Calculated properties

Crystal & Symmetry & System & Method & Remark & Result \\
\hline
interstitial F in amorphous Ga-Zn oxide (Ga:Zn = 2:1) & - & charge -1, as a fluoride ion, with F bonded to Ga at 1.92 Å, Zn at 2.09 Å & r2SCAN & a learned potential made the glass & highest harmonic wavenumber of the defect with the host atoms frozen 384 cm⁻¹; AIM charge q(F) of that atom -0.79 e \\
gaseous PtF3 & - & name: platinum trifluoride & binary-encounter-Bethe (BEB) theory on G0W0 levels//ωB97X-D3(BJ) & not checked against measurements & total electron-impact ionization cross section at 12 eV 0.00471 Å²; total electron-impact ionization cross section at 15 eV 0.405 Å²; total electron-impact ionization cross section at 20 eV 2.00 Å²; total electron-impact ionization cross section at 30 eV 4.83 Å²; total electron-impact ionization cross section at 50 eV 7.63 Å²; total electron-impact ionization cross section at 70 eV 8.70 Å² \\
HfO$_2$(001) (monoclinic, clean surface) & - & ordered monolayer of the carboxylic acid C12H25NO2 (R-COOH → RCOO* + H*, R = 11-aminoundecyl, H* on a surface anion), coverage 2.53 molecules nm⁻², 2 per surface cell & rev-vdW-DF2 & this kind of calculation missed its lab check; such tilts were far too large; includes a rearrangement of the surface & mean chain tilt from the substrate normal 62.5 degrees \\
one O atom on free-standing pristine monolayer 1H-WSe2 & - & - & r2SCAN+rVV10 & r2SCAN+rVV10 missed the one such barrier measured; a lower site may be missing; a trap on the path costs more to leave; the highest hop lies on one face, not in the crossing & energy barrier from its landing spot through the sheet to the opposite side 1.62 eV \\
reaction AlH3(N(CH3)3)* → AlH3* + N(CH3)3* on Al/Ni-terminated NiAl(110) precovered with 3.0 Me-amd per nm² & - & 1.64 nm² cell, Me-amd: N,N'-dimethylacetamidinate & RPBE//rev-vdW-DF2 & getting through the layer probably has a higher barrier; it binds differently on the clean surface; the clean surface's cell may differ in width; the clean surface's value is doubtful & transition-state destabilization relative to the clean surface, both energies referenced to the gas (positive = less stable) 3.23 eV \\
additional aluminum atom in the amorphous La$_2$Hf$_2$O$_7$ matrix & - & q = +1, cell-to-cell mean & PBEsol on r2SCAN geometries & not checked against measurements; a learned potential made the glass; charge or spin leaves the guest in some cells; a lower path may be missing & diffusion barrier for 10 Å of travel starting at the global-minimum site 2.26 eV \\
oxygen vacancy in 1:3:6 amorphous In-Ga-Zn oxide (In:Ga:Zn cation ratio) & - & 32 electron-trapping sites sampled, Fermi level at the CBM & r2SCAN & a learned potential made the glass; not checked against measurements & share of sites most stable in charge state 0 28 % \\
ordered Hf$_{0.5}$Zr$_{0.5}$O$_2$ & P2$_1$, monoclinic & Ta$_{\mathrm{Zr}}$, chemically ordered alloy & DD-RSH-CAM & - & nearest-neighbour Ta–O distance, charge state -3 2.02 Å; Ta displacement from the ideal lattice site, charge state -3 0.76 Å \\
osmium & P6$_3$/mmc, hexagonal & self-supporting film (orientation (0001), thickness 1.08 nm), thickness: 5 atomic layers, top-side adsorbate: ordered O at 7.7 atoms/nm², temperature: 300 K, transport direction: [11-20] & RPBE on rescaled r2SCAN geometries & not checked against measurements & ballistic conductance per unit width G/W 14.7 G₀/nm; ballistic conductance per unit cross-sectional area 1.04 ×10¹⁵ S/m²; (G$_{bal}$/A)/(G$_{bal}$/A)_bulk 0.892; (σ/τ)/(σ/τ)_bulk at equal constant τ 0.618; G$_{bal}$/G$_{bal}$,clean along the same crystal direction 0.670 \\
monoclinic zirconia & P2$_1$/c, monoclinic & (Si$_{\mathrm{Zr}}$ + Nb$_{\mathrm{Zr}}$) complex, lowest-energy structure taken separately for each charge & DD-r2SCAN & the supercell may bias an open shell's anisotropy; not checked against measurements & algebraically smallest eigenvalue of P$_{ij}$, the elastic dipole tensor, in the 0 charge state (positive if the crystal expands) -23.1 eV; median of the three elastic dipole tensor eigenvalues for the defect with charge 0 (positive when the crystal tends to expand) 3.3 eV; maximum eigenvalue of the elastic dipole tensor P$_{ij}$ for q = 0 (positive = expansive) 4.5 eV \\
splitting of the germanium model compound GeH$_2$(GeH$_3$)-GeH$_3$ at the Ge-Ge bond by the OH⁻ anion in water & - & 1 M etchant, +6 explicit H2O, direct reaction, no adduct formed & ωB97M-V/SMD//B3LYP-D4 & this method missed its lab check; the change with temperature is unreliable; ωB97M-V's barriers for Ge and SiGe are far above those from measured etch rates & ΔG‡ at 80 °C (maximum rise in G from the reactants or any prior minimum) 118.5 kJ mol⁻¹; log10 of the pseudo-first-order Eyring rate constant per bond in s⁻¹ at 80 °C and 1 mol/L etchant -4.7 \\
gaseous sulfur dioxide (SO2) & - & S atom (bonded to 2 O), in the isolated-molecule limit & CCSD(T) with a fixed core hole on r2SCAN+rVV10 geometries & - & S 2p3/2 binding energy shift relative to S bonded to 2 H in gas-phase H$_2$S 4.45 eV \\
quartz (silica) & P3$_2$21, trigonal & (Na$_{\mathrm{i}}$ + N$_{\mathrm{O}}$) complex, charge +1, spin 1/2, about C1 symmetry, nucleus: N with 2 Si at 1.72 to 1.73 Å and 1 Na at 2.43 Å, part of the defect and with the most spin & PBEsol on HSE06 geometries & - & ¹⁴N isotropic hyperfine coupling constant 17.9 MHz; axial part b of the ¹⁴N hyperfine interaction (A∥ = a$_{iso}$ + 2b) 36.2 MHz; ¹⁴N nuclear quadrupole coupling constant 5.14 MHz; Voronoi atomic spin population ρ 0.801 electrons \\
Ga vacancy near the HfO$_2$/GaN(0001) interface & - & 1.6 Å into the GaN from interface 2, the N face, (000-1), of GaN against HfO2, at a site bonded to 4 N, Fermi level at the VBM of GaN, against α-Ga & HISS & one site in one model; includes a wider rearrangement of the stack; not converged with the cell's size; a hybrid's energy for a metal is a doubtful reference; not checked against measurements & formation energy (q = -3) 12.08 eV \\
adsorbate-free Ru(0001) & - & band of the rock of CH3 bonded to O (mixed with the up-and-down vibration of H bonded to three Ru; 2 modes per cell) at the reacting site before the step OMe* + H* → MeOH (earlier: MeOH dissociates at a bond to H), 1.0 nm² supercell & r2SCAN+rVV10 & not checked against measurements & I$_{IR}$ per cell (E ⊥ surface) 0.2 km/mol \\
amorphous GaZnO_x (Ga/Zn = 5/1) & - & Ga atom (bonded to 4 O; 3.51 Å from the defect) at an O vacancy (charge 0; the missing O was bonded to 3 Ga; nearest metals Ga at 1.4 Å, Ga at 1.6 Å, Ga at 2.0 Å, Ga at 2.8 Å and Zn at 3.1 Å) & HSE06 on r2SCAN geometries & such values missed their lab check; a learned potential made the glass & NQCC C_Q for Ga-71 18.1 MHz \\